First-principles data

PET-MAD-S 1.6 (machine-learned potential) run on zincblende indium monophosphide (#216), under biaxial strain of -0.75% in the (110) plane finished: isotropic average of the lattice thermal conductivity tensor at 300 K = 73.47 W/(m K), average κL at 300 K (isotopically pure) = 74.25 W/(m K) [experiment: unstrained InP (zincblende, F-43m): thermal conductivity = 70 W/(m K) (298 K)]
PET-OMat-S+D3(BJ) (machine-learned potential) run on α-quartz silicon(IV) oxide, +1.5% [0001] uniaxial strain finished: isotropic average of the lattice thermal conductivity tensor at 300 K = 6.949 W/(m K), phonon thermal conductivity perpendicular to the c-axis at 300 K = 5.122 W/(m K), c-axis κ_lat at 300 K = 10.60 W/(m K), average κL at 300 K (isotopically pure) = 6.966 W/(m K) [experiment: unstrained SiO2 (quartz, P3121): thermal conductivity = 8.8 W/(m K) (283 K, soil constituent), thermal conductivity = 6.69 W/(m K) (single crystal, in the basal plane, approximate value), thermal conductivity = 10 W/(m K) (single crystal, along c, 300 K)]
DFT (r2SCAN) run on wurtzite zinc monoselenide finished: isotropic average of the lattice thermal conductivity tensor at 300 K = 17.43 W/(m K), phonon thermal conductivity perpendicular to the c-axis at 300 K = 17.03 W/(m K), c-axis κ_lat at 300 K = 18.23 W/(m K), average κL at 300 K (isotopically pure) = 18.47 W/(m K) [experiment: ZnSe (F-43m): thermal conductivity = 18 W/(m K) (polycrystal, CVD), thermal conductivity = 0.19 W/(cm K) (298 K)]
PET-MAD-S 1.6 (machine-learned potential) run on Mg5 O6 Zn1 (#123) finished: isotropic average of the lattice thermal conductivity tensor at 300 K = 20.24 W/(m K), phonon thermal conductivity perpendicular to the c-axis at 300 K = 22.75 W/(m K), c-axis κ_lat at 300 K = 15.23 W/(m K), average κL at 300 K (isotopically pure) = 21.39 W/(m K)
DFT-PBEsol run on Tl2SbBi (I-42d) (remark: doubtful; metallic, and in good metals electrons carry most of the heat; the lattice part leaves out scattering by electrons, so may be too high) finished: isotropic average of the lattice thermal conductivity tensor at 300 K = 0.437 W/(m K), phonon thermal conductivity perpendicular to the c-axis at 300 K = 0.438 W/(m K), c-axis κ_lat at 300 K = 0.436 W/(m K), average κL at 300 K (isotopically pure) = 0.437 W/(m K)
PET-OMat-S (machine-learned potential) run on Ga1 In1 P1 Sb1 (#25), under biaxial strain of +2% in the (100) plane finished: isotropic average of the lattice thermal conductivity tensor at 300 K = 12.10 W/(m K), average κL at 300 K (isotopically pure) = 12.25 W/(m K)
PET-OMat-S (machine-learned potential) run on Hg4 S3 Se1 (#215) finished: isotropic average of the lattice thermal conductivity tensor at 300 K = 1.042 W/(m K), average κL at 300 K (isotopically pure) = 1.045 W/(m K)
PET-OMAD-S (machine-learned potential) run on 2H-germanium, relaxed from the hexagonal diamond structure finished: isotropic average of the lattice thermal conductivity tensor at 300 K = 31.24 W/(m K), phonon thermal conductivity perpendicular to the c-axis at 300 K = 31.69 W/(m K), c-axis κ_lat at 300 K = 30.34 W/(m K), average κL at 300 K (isotopically pure) = 34.43 W/(m K) [experiment: Ge (Fd-3m): thermal conductivity = 59.9 W/(m K) (near room temperature); Ge (cubic, Fd-3m): thermal conductivity = 58.6 W/(m K) (300 K); Ge (diamond, Fd-3m): thermal conductivity = 0.6 W/(cm K)]
PET-OMat-S (machine-learned potential) run on B2NP (P-4m2), -2% biaxial strain in the (001) plane finished: isotropic average of the lattice thermal conductivity tensor at 300 K = 150.4 W/(m K), phonon thermal conductivity perpendicular to the c-axis at 300 K = 157.7 W/(m K), c-axis κ_lat at 300 K = 135.6 W/(m K), average κL at 300 K (isotopically pure) = 160.0 W/(m K)
DFT-PBEsol run on Ga2 In2 N5 Y1 (#44) (remark: doubtful) finished: isotropic average of the lattice thermal conductivity tensor at 300 K = 26.30 W/(m K), average κL at 300 K (isotopically pure) = 26.92 W/(m K)
PET-OMat-S (machine-learned potential) run on Al1 In1 N2 (#166) finished: isotropic average of the lattice thermal conductivity tensor at 300 K = 8.502 W/(m K), phonon thermal conductivity perpendicular to the c-axis at 300 K = 8.337 W/(m K), c-axis κ_lat at 300 K = 8.833 W/(m K), average κL at 300 K (isotopically pure) = 8.508 W/(m K)
PET-OMAD-S (machine-learned potential) run on tetragonal hafnium(IV) oxide, under biaxial strain of -1.5% in the (110) plane finished: isotropic average of the lattice thermal conductivity tensor at 300 K = 5.362 W/(m K), phonon thermal conductivity perpendicular to the c-axis at 300 K = 5.915 W/(m K), c-axis κ_lat at 300 K = 4.256 W/(m K), average κL at 300 K (isotopically pure) = 5.368 W/(m K) [experiment: unstrained HfO2 (monoclinic, P21/c): thermal conductivity = 1.67 W/(m K) (311 K), thermal conductivity = 1.14 W/(m K); unstrained HfO2 (phase not stated): thermal conductivity = 1.14 W/(m K) (298 to 698 K)]
PET-OMAD-S (machine-learned potential) run on Al2 B1 In1 N4 (#111), +3.6% [001] uniaxial strain finished: isotropic average of the lattice thermal conductivity tensor at 300 K = 42.03 W/(m K), phonon thermal conductivity perpendicular to the c-axis at 300 K = 43.61 W/(m K), c-axis κ_lat at 300 K = 38.86 W/(m K), average κL at 300 K (isotopically pure) = 42.37 W/(m K)
DFT (r2SCAN) run on Ba1 F1 Sc1 Te2 (#123) (remark: doubtful) finished: isotropic average of the lattice thermal conductivity tensor at 300 K = 4.686 W/(m K), phonon thermal conductivity perpendicular to the c-axis at 300 K = 3.459 W/(m K), average κL at 300 K (isotopically pure) = 4.741 W/(m K)
PET-OMat-S (machine-learned potential) run on S1 Se1 Zn2 (#115), SL with (m, n) = (4, 4) finished: isotropic average of the lattice thermal conductivity tensor at 300 K = 10.25 W/(m K), phonon thermal conductivity perpendicular to the c-axis at 300 K = 11.08 W/(m K), c-axis κ_lat at 300 K = 8.589 W/(m K), average κL at 300 K (isotopically pure) = 10.63 W/(m K)
DFT (r2SCAN) run on RbKZn2F6 (Fm-3m) finished: isotropic average of the lattice thermal conductivity tensor at 300 K = 2.834 W/(m K), average κL at 300 K (isotopically pure) = 2.843 W/(m K)